In₂Ba₄Te₂S₅ in P4/mbm, no. 127, (1 0 0) surface, terminated by Ba (out of BaS₂) over Te, 2 S (out of BaS₂) and Ba₂In₂S, from the bulk band edges by DFT-HSE06 → valence band maximum below the vacuum level 4.1 eV
alpha-zinc orthosilicate, (112̄0) surface, terminated by a half-occupied layer of O over 2 O and Zn₂Si, from the bulk band edges by DFT-r2SCAN → valence band maximum below the vacuum level 8.0 eV
K2Be(SeO4)2·2H2O in P21/c, (100) surface, ending in O over O and H, from the bulk band edges by DFT-HSE06 → valence band maximum below the vacuum level 8.4 eV
half-Heusler TiPtSn in F-43m, (100) surface, ending in Pt over TiSn, from the bulk band edges by DFT-r2SCAN → valence band maximum below the vacuum level 5.0 eV
SrBa₂O₃ in Immm, no. 71, (1 0 1) surface, terminated by BaO over SrO, from the bulk band edges by DFT-r2SCAN → valence band maximum below the vacuum level 3.2 eV
ScSbS₃ in P2₁/m, no. 11, (0 0 1) surface, terminated by 2 S over Sb, from the bulk band edges by DFT-HSE06 → valence band maximum below the vacuum level 5.9 eV
Ni₅O₆ in C2/m, no. 12, (1 3 1) surface, terminated by O over Ni₅O₄, from the bulk band edges by DFT-r2SCAN → valence band maximum below the vacuum level 5.0 eV
NiMg₂O₄ in Imma, no. 74, (1 1 0) surface, terminated by a half-occupied layer of Mg over MgNiO₄, from the bulk band edges by DFT-HSE06 → valence band maximum below the vacuum level 6.5 eV
Al₂BiLaO₆ in Imm2, no. 44, (1 1 0) surface, terminated by Bi₀.₅O₁.₅ (out of BiO₂) over Al, from the bulk band edges by DFT-HSE06 → valence band maximum below the vacuum level 7.4 eV
Li2BeF4 in R-3, (10-11) surface, ending in Be over Li, from the bulk band edges by DFT-r2SCAN → valence band maximum below the vacuum level 9.0 eV
HfMg₆S₈ in Fm3̄m, no. 225, (2 1 0) surface, terminated by Mg₂HfS₄ over Mg₄S₄, from the bulk band edges by DFT-HSE06 → valence band maximum below the vacuum level 6.5 eV
AgGaTeS in Cc, (221) surface, ending in AgS over AgGa2Te2S, from the bulk band edges by DFT-HSE06 → valence band maximum below the vacuum level 5.8 eV
ullmannite-type IrBiS, (1 1 0) surface, terminated by S over Ir, from the bulk band edges by DFT-HSE06 → valence band maximum below the vacuum level 5.2 eV
CuYS₂ in Pnma, no. 62, (0 0 1) surface, terminated by Cu over a half-occupied layer of S and 2 Y, from the bulk band edges by DFT-HSE06 → valence band maximum below the vacuum level 6.1 eV
SrAs₂O₆ in P6₃/mcm, no. 193, (101̄0) surface, terminated by a half-occupied layer of SrO₂ over As, from the bulk band edges by DFT-r2SCAN → valence band maximum below the vacuum level 7.4 eV
SrSnGeO5 in C2/c, (100) surface, ending in O over O and SrSnGeO, from the bulk band edges by DFT-r2SCAN → valence band maximum below the vacuum level 7.0 eV
LiZn(SO4)F in Pnma, (101) surface, ending in half a plane of Li over F, from the bulk band edges by DFT-HSE06 → valence band maximum below the vacuum level 7.7 eV
Tb₃WO₉B in P6₃, no. 173, (112̄0) surface, terminated by Tb over TbO₂, from the bulk band edges by DFT-HSE06 (remark: 4f levels left out) → valence band maximum below the vacuum level 6.5 eV
Nb2PS10 in P21212, (010) surface, ending in S over 4 S, from the bulk band edges by r²SCAN+rVV10 → valence band maximum below the vacuum level 6.0 eV
chromium(IV) fluoride in C2/c, no. 15, (3 1 0) surface, terminated by F over a half-occupied layer of F, F, a half-occupied layer of F, F, F, Cr₂F, 2 F, a half-occupied layer of F, F, 2 Cr, 3 F, a half-occupied layer of F and F, from the bulk band edges by DFT-HSE06 → valence band maximum below the vacuum level 10.9 eV
ZnCdMg₂Se₄ in I4̄2m, no. 121, (0 0 1) surface, terminated by a half-occupied layer of Mg over 2 Se, from the bulk band edges by r²SCAN+rVV10 → valence band maximum below the vacuum level 7.4 eV
Mg₅SeS₄ in I4/mmm, no. 139, (1 1 0) surface, terminated by Mg₅SeS₄ over Mg₅SeS₄, from the bulk band edges by DFT-r2SCAN → valence band maximum below the vacuum level 5.5 eV
BaP10 in Cmc21, (110) surface, ending in P over P and P, from the bulk band edges by DFT-HSE06 → valence band maximum below the vacuum level 5.4 eV
NbY₃O₇ in P1̄, no. 2, (2 1 0) surface, terminated by 2 O over O, O, 2 O and O, from the bulk band edges by DFT-HSE06 → valence band maximum below the vacuum level 7.2 eV